DFT results

Re3B (Pnma) by r2SCAN => mass per unit volume 19.07 g/cm3, E_hull (compound itself excluded from the hull) 19 meV atom⁻¹, atomisation energy per atom 7.41 eV per atom, density of states at the Fermi level 0.56 per eV per atom; vs observed: Re3B (Cmcm): density = 19.66 g/cm³ (X-ray density)
IrSeBr (P63mc) by HSE06 => calculated E_gap 2.24 eV
tetragonal LiBF4 (I41/amd) by r2SCAN => mass per unit volume 2.73 g/cm3, E_hull (compound itself excluded from the hull) 36 meV atom⁻¹, atomisation energy per atom 5.02 eV per atom; vs observed: LiBF4 (orthorhombic): density = 1.967 g/cm³
trigonal PbCdTi2O6 (P-3) by r2SCAN => calculated lowest direct bandgap 3.47 eV